First-principles data

Formula, System, Theory, Remark, Result
(101) face of α-cristobalite (SiO₂) bearing 4.9 silicon–hydrogen bonds per square nanometer, "reaction Si-H* + MoOCl4 → Si-Cl* + MoHOCl3, 1.63 nm² cell", optB88-vdW//r2SCAN+rVV10, r2SCAN+rVV10 missed its lab check on barriers, activation energy E_a referenced to the adsorbed state 1.16 eV; E_TS − E(separated reactants) 0.54 eV
Si(111) terminated with one H per outermost Si atom, "etch step (*Si)GeH3 + HCl(g) → *SiH + GeH3Cl(g) (HCl breaking the last Ge-Si back bond), 1.15 nm² cell", rev-vdW-DF2//r2SCAN+rVV10, r2SCAN+rVV10 missed its lab check on barriers, "activation energy E_a, referenced to the adsorbed state 1.54 eV; transition-state energy vs. reactants at infinite separation 1.40 eV; E_a,rev (from the adsorbed products) 1.72 eV; maximum energy climb along the path through desorption, from any state to a later one 1.54 eV"